Q: What does RPBE at r2SCAN's lattice give for N on C's site next to O on C's site in 4H-SiC (space group P63mc) (4H polytype, charge +1, C1 symmetry)?
A: The average distance between the defect O atom and 3 neighboring Si atoms is 1.814 Å and the average distance between the defect N atom and 3 neighboring Si atoms is 1.825 Å.